compound  space group  system  functional  remark  result
(101)-oriented alpha-cristobalite SiO2 with 4.9 Q3 Si-OH surface sites per nm²  -  band of the bend of NH bonded to N and Ru (the lower in wavenumber of 2 such; one mode per cell) at the reacting site after the step O-Ru(EtCp)* + N2H4 → O-Ru(NHNH2)* + EtCpH (earlier: Ru(EtCp)(dmpd) binds at O-H and loses dmpd as Hdmpd; dmpd = 2,4-dimethylpentadienyl), slab model with a cell area of 1.6 nm²  r²SCAN+rVV10  such values missed their lab check in r2SCAN+rVV10; the product may have lower forms  harmonic frequency 785 1/cm; ν̃_harm with H replaced by ²H 598 1/cm
solid Fe(C15H23Si2)2 (C15H23Si2 has SMILES C[Si](C)(C)c1cc([Si](C)(C)C)[c-]2ccccc12)  -  P21/c molecular crystal with 4 formula units in the primitive unit cell  r²SCAN+rVV10//rev-vdW-DF2  the same calculation in rev-vdW-DF2 missed its lab check on differences between like compounds  static-lattice sublimation energy 152.9 kJ/mol; enthalpy of sublimation at 298 K, estimated as the static sublimation energy minus 2RT 148.0 kJ/mol
saturated AlN(10-10) with one Al–OH bond per topmost Al and one N–H bond per topmost N  -  band of the O-H stretch of weakly hydrogen-bonded OH bonded to Al (3 modes per cell) at the reacting site before the step O-H* + Hf(NMe2)4 → O-Hf(NMe2)3* + HNMe2, slab model with a cell area of 0.9 nm²  rev-vdW-DF2  -  average length of the stretching bonds 0.976 Å
4H-SiC  P6_3mc  F_C-Ga_Si associate, 4H polytype, charge +1, spin 1/2, on the hexagonal site of Si and the quasi-cubic site of C, about C1 symmetry, nucleus: Si with 4 C at 1.87 to 1.90 Å, 2.92 Å from the atom with the most spin  hybrid DFT (HSE06)  this charge is never the stable one; rough, as it's sensitive to the k-mesh; the isotropic part lacks core polarization  smallest-magnitude principal value of the ²⁹Si hyperfine tensor -36.6 MHz; intermediate-magnitude principal value of the ²⁹Si hyperfine tensor -37.7 MHz; largest-magnitude principal value of the ²⁹Si hyperfine tensor -42.5 MHz
p(2×2)-O on Ru(0001) at a quarter monolayer in hcp hollows  -  band of the antisymmetric W-F stretch of F bonded to W (one mode per cell) at the reacting site after the step WF6 → WF5* + F*, slab model with a cell area of 1.0 nm²  DFT-PBEsol  not checked against measurements; the product may have lower forms  infrared band strength per cell for out-of-plane polarisation 2.1 km/mol
bond cleavage in adsorbed SiCl3CH3 yielding SiCl2CH3* + Cl* on the Mo/Si termination of tetragonal MoSi2(110)  -  -  harmonic transition-state theory on RPBE//rev-vdW-DF2  the saddle has no imaginary mode on a rigid slab  decadic logarithm of the forward rate coefficient in s⁻¹ at 200 °C 7.5; decadic logarithm of the forward rate coefficient in s⁻¹ at 300 °C 8.3; decadic logarithm of the forward rate coefficient in s⁻¹ at 400 °C 8.9; log10(k_rev/s⁻¹) at 300 °C, per site at unit coverages 4.5; log10 of the fraction of gas-phase collisions with the surface that lead to reaction at 300 °C -6.9
O diffusion along the coincidence interface of Cu(111) with C-terminated 3C-SiC(-1-1-1)  -  matched at 13:9 surface cells, rotated by 13.9°, SiC strained by -1.4% and -1.4%  DFT (r2SCAN)  this method missed its lab check; an idealized interface  Q ∥ [-101] (incl. any defect formation) 1.49 eV; Q ∥ [1-21] (incl. any defect formation) 1.49 eV; minimum activation energy over directions, referenced to bulk diffusion 0.90 eV; segregation-corrected activation energy difference, Qgb + E_seg − Q_bulk (easiest direction) -0.13 eV
Si3H8* dissociation to SiH3SiH2* and SiH3* on the Si-terminated Mo3Si(110) surface at a precoverage of 5.9 I nm⁻²  -  periodic surface cell of 1.35 square nanometres  harmonic transition-state theory on rev-vdW-DF2  this method missed its lab check on clean surfaces' barriers; it may split as it lands; the layer rearranges into a higher form than its reference, and a lower one may exist; no saddle, and the path may rise further  decadic logarithm of the forward rate coefficient in s⁻¹ at 200 °C -6.8; decadic logarithm of the forward rate coefficient in s⁻¹ at 300 °C -4.0; decadic logarithm of the forward rate coefficient in s⁻¹ at 400 °C -2.0
SiOₓ (amorphous, x = 1.5, cell formula Si44O66)  -  one He atom  transition-state theory on r²SCAN on r²SCAN+rVV10 geometries  not checked against measurements; the glass is a bond-switching model; uncertain by an order of magnitude or more; a real film may be far more permeable  median log10 gas permeability over 5 cells (mol·m⁻¹·s⁻¹·Pa⁻¹, dilute limit, 25 °C) -17.2; median log10 gas permeability over 5 cells (mol·m⁻¹·s⁻¹·Pa⁻¹, dilute limit, 200 °C) -15.7; median log10 gas permeability over 5 cells (mol·m⁻¹·s⁻¹·Pa⁻¹, dilute limit, 400 °C) -14.9; median log10 gas permeability over 5 cells (mol·m⁻¹·s⁻¹·Pa⁻¹, dilute limit, 900 °C) -14.1
otherwise clean GaAs(110) surface  -  reaction H* + H* → H2(g) (recombinative desorption) at two bonded surface atoms (Ga-H and Sb-H), 1.35 nm² simulation cell  RPBE//r²SCAN+rVV10  not checked against measurements  ΔE_rxn (separated products) -0.45 eV; reaction energy with products still adsorbed -0.37 eV; desorption energy of the gas-phase product -0.09 eV
Al8SbAs7  F-43m  point defect Fe_i, ordered alloy  DFT (r2SCAN)  a lower state may be missing  number of singly occupied orbitals in the +2 charge state 4; number of singly occupied orbitals in the +1 charge state 3; number of singly occupied orbitals in the 0 charge state 2; on-site magnetic moment of Fe in the +2 charge state, integrated over the PAW sphere 3.11 μB; on-site magnetic moment of Fe in the +1 charge state, integrated over the PAW sphere 2.77 μB; on-site magnetic moment of Fe in the 0 charge state, integrated over the PAW sphere 2.15 μB
Co  Fm-3m  pair of carbon and nitrogen interstitials, 108-site supercell, C–N distance 4.32 Å, no shared host neighbors, C coordinated by 6 Co and N by 6 Co  DFT (r2SCAN)  -  change in relaxation volume upon pair formation 0.0 Å3; largest displacement among the host lattice atoms 0.12 Å; partial charge on carbon from Bader analysis -0.96 e; shortest carbon-cobalt distance 1.86 Å; partial charge on nitrogen from Bader analysis -1.21 e; shortest nitrogen-cobalt distance 1.87 Å
In-Ga-O in the amorphous phase (In:Ga at. ratio 1:5)  -  Ga atom (bonded to 4 O; 3.35 Å from the defect) at an O vacancy (charge +2; the missing O was bonded to 3 Ga; nearest metals Ga at 1.9 Å, Ga at 2.2 Å, Ga at 2.8 Å, Ga at 3.0 Å and Ga at 3.3 Å)  HSE06 on r²SCAN geometries  such values missed their lab check; a learned potential made the glass; includes a lasting rearrangement of the glass  ⁷¹Ga quadrupolar coupling constant C_Q -26.4 MHz
amorphous In-Zn oxide (In:Zn = 1:5)  -  O atom (bonded to 1 In and 3 Zn; 3.98 Å from the defect) at interstitial H (charge +1; as a hydroxyl; nearest metals Zn at 2.4 Å, Zn at 2.4 Å, Zn at 2.5 Å, Zn at 2.6 Å and Zn at 2.7 Å)  HSE06 on r²SCAN geometries  such values missed their lab check; a learned potential made the glass; includes a lasting rearrangement of the glass  nuclear quadrupole coupling constant C_Q of ¹⁷O -3.10 MHz
bare, unpassivated (001) surface of the C54 polymorph of TiSi2  -  surface Ti atom (bonded to 8 Si, and to S of the adsorbate; 0.1 Å below the adsorbate-free surface's top heavy atom) beside reacted SF4 (split into S (on Si and Ti), 3 × F (on Ti) and F (on Si and Ti)), surface coverage 0.64 nm⁻²  RPBE ΔSCF on r²SCAN+rVV10 geometries  its lab check passed, but had no case like this; the thin slab distorts; the surface is metastable, as it has a lower form; other products may be lower  ΔEB(Ti 2p3/2) relative to the substrate line 0.41 eV
In-Zn-O in the amorphous phase (In:Zn at. ratio 1:3)  -  Zn atom (bonded to 4 O; 3.69 Å from the defect) at interstitial H (charge +1; as a hydroxyl; nearest metals Zn at 2.4 Å, Zn at 2.4 Å, Zn at 2.6 Å, In at 2.6 Å and In at 2.9 Å)  LAK on r²SCAN geometries  such values missed their lab check; a learned potential made the glass  electric quadrupole interaction constant C_Q(⁶⁷Zn) 18.4 MHz
ML MoS2:F (F in place of S, 1.4 per nm²)  -  recoil ejection of MoF from the surface, outward-normal kick to the whole MoF group incl. shared ligands, 5 Mo-S and 2 F-Mo bonds to the surface, Mo 1.58 Å below the highest atom, 1.40 nm² cell, 0 K  DFT (r2SCAN)  not checked against measurements  neutral MoF removal energy at frozen geometry 11.63 eV
BH2I(ads) → BH2(ads) + I(ads) on the Mo(111) surface  -  -  optB88-vdW//rev-vdW-DF2  the same calculation in rev-vdW-DF2 missed its lab check; no saddle was found on the path  maximum energy along the proposed reaction path, relative to the adsorbed reactant 0.03 eV
splitting of surface-bound HCOOH into surface-bound CHOH and O on the iridium (211) surface already carrying 1.6 ethylcyclopentadienyl ligands per square nanometer  -  periodic surface cell of 1.82 square nanometres  r²SCAN+rVV10//rev-vdW-DF2  the same calculation in rev-vdW-DF2 missed its lab check on clean surfaces' barriers; the clean surface's cell may differ in width  ETS(covered) − ETS(clean), both relative to the gas phase 0.05 eV
corundum-type Ga2O3  -  point defect C_O, defect charge -1, spin moment 1 μB, n_def = 1×10²⁰ cm⁻³, scattering by free carriers excluded, direction-averaged  PBEsol (partly with r²SCAN force constants) + T-matrix and Boltzmann transport  the same calculation in r2SCAN missed its lab check on dopants that give free carriers; the defect's scattering is probably a little low; leaves out scattering by the defect's spin or reorientation; the change in the bonds probably reaches beyond the atoms calculated  phonon thermal conductivity at 200 K 23.8 W/mK; phonon thermal conductivity at 400 K 10.5 W/mK; phonon thermal conductivity at 600 K 6.89 W/mK
bare TiO2 anatase (101) surface  -  F atom (bonded to N; one of 3 alike) of intact adsorbed NF3, surface coverage 0.86 nm⁻²  PBEsol ΔSCF on r²SCAN+rVV10 geometries  its lab check passed, but had no case like this; at best metastable, as a reacted form is lower; less sure, as electrons probably drifted into a level that the hole pulls down  F 1s binding energy (referenced to the vacuum level of the adsorbate-free surface, calibrated to one measured line) 693.84 eV
In-Zn-O in the amorphous phase (In:Zn at. ratio 5:1)  -  O atom (bonded to 4 In at 2.09 to 2.39 Å) (the higher in coupling of 2 such), defect-free quenched configuration #3  DFT (r2SCAN)  such values missed their lab check; a learned potential made the glass  nuclear quadrupole coupling constant C_Q of ¹⁷O 2.44 MHz; η (EFG) 0.18
amorphous 2:3:1 indium-gallium-zinc oxide  -  O atom (bonded to 2 In and 1 Zn; 3.09 Å from the defect) at an O vacancy (charge 0; the missing O was bonded to 1 In and 2 Ga; nearest metals Ga at 1.7 Å, Ga at 1.8 Å, In at 2.6 Å, In at 3.2 Å and Zn at 3.5 Å)  DFT (r2SCAN)  not checked against measurements; a learned potential made the glass; with the core hole its sign may differ  ΔEB(O 1s, initial state) with respect to the pristine-film O average -0.34 eV; initial-state O 1s core-level binding energy shift relative to the same atom in the defect-free structure -0.24 eV
Ga-Zn-O in the amorphous phase (Ga:Zn at. ratio 1:2)  -  Zn atom (neighbours O at 1.90, 1.96 and 2.09 Å; nearest metal Ga at 2.57 Å; 1.41 Å from the defect) at an O vacancy (charge +1; the missing O was bonded to 2 Ga and 1 Zn; nearest metals Zn at 1.4 Å, Ga at 2.1 Å, Ga at 2.5 Å, Ga at 2.7 Å and Ga at 3.3 Å)  DFT (r2SCAN)  not checked against measurements; a learned potential made the glass; the isotropic part lacks core polarization; this form is never the stable one in HSE06  zinc-67 isotropic hyperfine constant 109 MHz; principal value of A(⁶⁷Zn) with the smallest magnitude 95.0 MHz; zinc-67 principal hyperfine parameter A of intermediate magnitude 106 MHz; ⁶⁷Zn HFC tensor principal value of greatest magnitude 125 MHz